Calculated properties

hexagonal diamond silicon (P6_3/mmc); r2SCAN; energy relative to the diamond cubic phase: 12.98 meV per atom